β-YAl3 (space group R-3m)
functional: r2SCAN
lattice parameter a: 6.205 Å
c lattice constant: 20.95 Å
mass density: 3.633 g cm⁻³
average nearest-neighbor distance ⟨dNN⟩: 2.821 Å
measured: a = 6.195, c = 21.137 Å (BaPb3 type, X-ray powder diffraction); YAl3 (phase not stated): density 3.613 g/cm³ (X-ray density)

TaPd5 (space group Cmmm), (010) biaxial strain, ε = +1.6%
functional: r2SCAN
lattice parameter a: 4.015 Å
lattice parameter b: 11.40 Å
c lattice constant: 4.025 Å
mass density: 12.85 g cm⁻³
average nearest-neighbor distance ⟨dNN⟩: 2.719 Å
shortest bond length from Ta to its first coordination sphere: 2.707 Å